Calculated properties

Within r2SCAN, Sc<sub>2</sub>NTe (space group R-3m) is found to have a reflectance dip wavelength of 730 nm and a dip reflectivity R<sub>dip</sub> of 29 %. TiRhAuZn (space group P4mm) was studied in r2SCAN, where its reflectance dip wavelength equals 510 nm and its dip reflectivity R<sub>dip</sub> equals 48 %. Within r2SCAN, Fe6NiIr (space group Cmmm) is found to have a reflectance dip wavelength of 400 nm and a dip reflectivity R<sub>dip</sub> of 51 %. Sc6InAs2Te3 (space group C2/m) was studied in r2SCAN, where its reflectance dip wavelength equals 560 nm and its dip reflectivity R<sub>dip</sub> equals 34 %. Within r2SCAN, Cu<sub>3</sub>CrS<sub>4</sub> (space group I-42m) is found to have a reflectance dip wavelength of 660 nm and a dip reflectivity R<sub>dip</sub> of 30 %. Y<sub>4</sub>TiIr<sub>5</sub> (space group P4/mmm) was studied in r2SCAN, where its reflectance dip wavelength equals 420 nm and its dip reflectivity R<sub>dip</sub> equals 41 %. TiRhPtSn (space group I-4m2) was studied in r2SCAN, where its reflectance dip wavelength equals 670 nm and its dip reflectivity R<sub>dip</sub> equals 49 %. Ca<sub>3</sub>AgGa<sub>3</sub>Ge<sub>2</sub> (space group P-62m) was studied in r2SCAN, where its reflectance dip wavelength equals 400 nm and its dip reflectivity R<sub>dip</sub> equals 51 %. Within r2SCAN, Sc<sub>4</sub>FeAu<sub>3</sub> (space group P4/mmm) is found to have a reflectance dip wavelength of 490 nm and a dip reflectivity R<sub>dip</sub> of 32 %. Within r2SCAN, SrAuIn (space group Pnma) is found to have a reflectance dip wavelength of 650 nm and a dip reflectivity R<sub>dip</sub> of 52 %. Within r2SCAN, HfZn<sub>2</sub>Ga (space group P4/mmm) is found to have a reflectance dip wavelength of 660 nm and a dip reflectivity R<sub>dip</sub> of 42 %. Within r2SCAN, Ca<sub>2</sub>Ge<sub>2</sub>Si (space group C2/m) is found to have a reflectance dip wavelength of 570 nm and a dip reflectivity R<sub>dip</sub> of 40 %. BaMg4In2 (space group R-3m) was studied in r2SCAN, where its reflectance dip wavelength equals 420 nm and its dip reflectivity R<sub>dip</sub> equals 62 %. PbTaS<sub>2</sub> (space group P6<sub>3</sub>/mmc) was studied in r2SCAN, where its reflectance dip wavelength equals 650 nm and its dip reflectivity R<sub>dip</sub> equals 35 %. Within r2SCAN, SrMg<sub>2</sub>Au<sub>2</sub>Ge<sub>2</sub> (space group R-3m) is found to have a reflectance dip wavelength of 460 nm and a dip reflectivity R<sub>dip</sub> of 36 %. Cu<sub>5</sub>GaP (space group P4/mmm) was studied in r2SCAN, where its reflectance dip wavelength equals 440 nm and its dip reflectivity R<sub>dip</sub> equals 39 %.